Relaxed structures from a DFT study of the reaction Si2Cl6* → 2 SiCl3* on Si-terminated TaSi2(10-12) precovered with 5.2 I per nm²

They can include metastable forms and reference structures, such as a clean host or a free molecule. Learned potentials proposed many of the starting structures, and made any amorphous part.

A slab (I8Si60Ta27), relaxed in rev-vdW-DF2 with the first 45 atoms held:
95
Lattice="14.3049 0 0 -4.6427 10.6756 0 0 0 27.5" pbc="T T F"
Si 10.787 1.638 6
Si 6.519 2.264 6.038
Si -0.298 5.197 6
Si 9.74 5.822 6.038
Si 2.923 8.755 6
Si -1.344 9.381 6.038
Si 13.721 0.529 6.488
Si 2.636 4.087 6.488
Si 5.857 7.646 6.488
Ta 8.317 0.564 6.88
Si 4.068 1.101 6.86
Ta 11.538 4.123 6.88
Si 7.289 4.66 6.86
Ta 0.454 7.681 6.88
Si 10.509 8.218 6.86
Ta 0.257 3.004 7.31
Ta 3.478 6.563 7.31
Ta 6.698 10.121 7.31
Ta 1.67 0.107 7.74
Ta 4.891 3.665 7.74
Ta 8.112 7.224 7.74
Si 9.069 3.049 7.759
Si -2.015 6.607 7.759
Si 1.205 10.166 7.759
Si 12.182 1.921 8.132
Si 1.098 5.48 8.132
Si 4.319 9.038 8.132
Si 6.761 2.045 8.581
Si 2.493 2.671 8.62
Si 9.981 5.604 8.581
Si 5.714 6.229 8.62
Si -1.103 9.162 8.581
Si 8.935 9.788 8.62
Si 9.695 0.936 9.069
Si -1.389 4.494 9.069
Si 1.831 8.053 9.069
Si 0.042 1.508 9.442
Si 3.263 5.067 9.442
Si 6.483 8.625 9.442
Ta 4.291 0.971 9.461
Ta 7.512 4.53 9.461
Ta 10.733 8.088 9.461
Ta 10.536 3.411 9.891
Ta -0.548 6.97 9.891
Ta 2.672 10.528 9.891
Ta 11.95 0.516 10.272
Si 5.054 3.444 10.32
Ta 0.871 4.087 10.278
Si 8.279 7.006 10.317
Ta 4.091 7.642 10.278
Si -2.804 10.563 10.317
Si 8.179 2.324 10.699
Si 11.406 5.877 10.701
Si 0.32 9.441 10.697
Si 12.775 3.078 11.133
Si 1.696 6.645 11.137
Si 4.915 10.202 11.138
Si 2.66 2.442 11.24
Si 5.88 5.999 11.241
Si 9.103 9.562 11.242
Si 5.69 1.344 11.748
Si 8.899 4.907 11.745
Si -2.169 8.461 11.74
Ta 0.258 1.414 11.98
Ta 3.474 4.977 11.974
Ta 6.693 8.537 11.976
Si 10.431 1.881 12.176
Si -0.648 5.432 12.186
Si 2.557 8.989 12.173
Ta 3.323 0.239 12.416
Ta 6.536 3.799 12.421
Ta 9.761 7.36 12.418
Ta 7.958 0.831 12.823
Ta 11.161 4.41 12.846
Ta 0.097 7.951 12.82
Si 12.169 0.297 12.909
Si 1.135 3.905 12.902
Si 4.329 7.461 12.904
Si 4.177 2.794 13.125
Si 7.401 6.363 13.124
Si -3.666 9.908 13.114
Si 12.971 2.734 13.536
Si 8.849 3.127 13.509
Si -2.226 6.708 13.507
Si 0.989 10.253 13.506
Si 1.997 6.35 13.717
Si 5.166 9.862 13.718
I 3.105 1.523 15.126
I 6.342 5.102 15.109
I 9.578 8.655 15.118
I 6.887 0.506 15.545
I -0.96 7.635 15.547
I 10.083 4.08 15.576
I 2.465 5.756 16.159
I 5.683 9.313 16.162
